Calculated properties

## amorphous Al2O3 sandwiched between two Pt(111) electrodes, Pt atom (bonded to 12 Pt at 2.71 to 2.83 Å; 4.5 Å into the electrode from the electrode's outer plane) in a stack
PBEsol ΔSCF on r²SCAN geometries results
remark: atoms' shifts narrowly missed their lab check; one small model of the interface
Pt 4f core-level shift (CLS) with respect to the mean line inside the electrode: 0.02 eV
initial-state contribution to the Pt 4f core-level shift relative to the mean line inside the electrode: 0.02 eV
final-state component of the Pt 4f CLS (vs. mean line in the electrode interior): 0.00 eV

## monoclinic HfO2(010) between Pt(111) electrodes, Pt atom (bonded to 9 Pt at 2.66 to 2.87 Å; in the electrode's outer plane) in a stack
r²SCAN ΔSCF results
remark: atoms' shifts narrowly missed their lab check; one small model of the interface
Pt 4f core-level shift (CLS) with respect to the mean line inside the electrode: -0.13 eV